r2SCAN gives YTlSe$_2$ (P6$_3$/mmc) (+2% isotropic strain within the (0001) plane) an ε(0) of 22.